Calculated properties

r²SCAN run on ZrTiC2 in R-3m finished: V/N = 11.6 Å3/atom
r²SCAN run on LiCoAlH5 in No. 129 finished: V/N = 6.9 Å3/atom
r²SCAN run on LiRu2Si2 in No. 139 finished: V/N = 15.7 Å3/atom
PBEsol run on LaRh3Ga2 in No. 191 finished: V/N = 17.1 Å3/atom